Calculated properties

We ran HSE06 on a (001)-oriented surface of Al$_2$MoO$_6$ [P4$_2$/mnm] (17.1 Å thick) and found that its ionisation energy is 6.14 eV.
We ran HISS on a (11-20)-oriented surface of MgLa$_2$MnO$_6$ [R-3] (11.0 Å thick) and found that its ionisation energy is 7.60 eV.
We ran HSE06 on a (010)-oriented surface of YbBr$_2$ [Pnnm] (10.2 Å thick) (remark: 4f levels left out) and found that its ionisation energy is 8.22 eV.
When a (110)-oriented surface of RbIO$_3$ [Pmn2$_1$] (10.9 Å thick) is calculated with HSE06, the ionisation energy is 6.51 eV.
When a free-standing 2D crystal of Hf$_2$ZrSe$_4$Te$_2$ [Cm] (number of layers: 2) is calculated with HSE06+D3, the ionisation energy is 5.32 eV.
We ran HSEsol on a (001)-oriented surface of InAlSe$_2$ [C2/c] (12.3 Å thick) and found that its ionisation energy is 5.38 eV.
We ran HSE06 on a (100)-oriented surface of HfGeSe [P4/nmm] (11.1 Å thick) and found that its ionisation energy is 4.42 eV.
When Ba₄AsBr₅ (100) [Immm] (9.7 Å slab) is calculated with vdW-DF3-opt1, the ionisation energy is 3.37 eV.
When a (11-20)-oriented surface of KGdS$_2$ [R-3m] (4.0 Å thick) is calculated with HISS, the ionisation energy is 6.05 eV.
When a (100)-oriented surface of PbSnSe$_2$ [P4/nmm] (8.7 Å thick) is calculated with HISS, the ionisation energy is 4.82 eV.
We ran r2SCAN+D3(BJ) on a (010)-oriented surface of NaC [Immm] (13.5 Å thick) and found that its ionisation energy is 5.41 eV.
We ran optB88-vdW on the (001) surface of BaCrO4 [Cmcm] (11.9 Å film) and found that its ionisation energy is 6.82 eV.
We ran r2SCAN on the (100) surface of Sr4SbTe2Cl [I4/mmm] (9.8 Å film) and found that its ionisation energy is 3.65 eV.
We ran LDA on a (11-20)-oriented surface of Ga$_4$AlN$_2$As$_3$ [R3m] (7.3 Å thick) and found that its ionisation energy is 5.30 eV.
We ran N12 on the (010) surface of Hg2InSe [C2/m] (10.2 Å film) and found that its ionisation energy is 4.23 eV.
When a (101)-oriented surface of Li$_4$SSe [P4/mmm] (10.0 Å thick) is calculated with HSE06, the ionisation energy is 5.18 eV.
We ran HSE06 on a (100)-oriented surface of YSc$_2$N$_3$ [P4/nmm] (9.8 Å thick) and found that its ionisation energy is 3.53 eV.
When the (101) surface of BeCu2I4 [I-42m] (21.0 Å film) is calculated with HSE06, the ionisation energy is 6.22 eV.
We ran PBEsol on a (100)-oriented surface of Zn$_2$CdTe$_3$ [Cmc2$_1$] (6.6 Å thick) and found that its ionisation energy is 5.56 eV.
We ran WC on a film with its surfaces parallel to the (001) planes of AgBS$_2$ (~9 Å thick, indexed on the ordered crystal's axes, outermost S replaced by Te) and found that its ionisation energy is 5.64 eV.
We ran rVV10 on a free-standing 2D crystal of Hf$_2$ZrTiSe$_8$ [P2/m] (layer number N = 1) and found that its ionisation energy is 5.55 eV.
When a (11-20)-oriented surface of KZnSb [P6$_3$/mmc] (9.0 Å thick) is calculated with HSE06, the ionisation energy is 4.27 eV.
We ran PBEsol on the (100) surface of SrS3 [Aea2] (16.9 Å film) and found that its ionisation energy is 4.40 eV.
When a (001)-oriented surface of Sr$_2$Pb [Pnma] (10.1 Å thick) is calculated with PBEsol, the ionisation energy is 2.66 eV.